Co₂La₂Si (R3̄m, #166), neutral La interstitial, supercell size: 35 atoms by LDA => density of states N(E) averaged over approximately EF ± 0.4 eV 1.056 states/eV per atom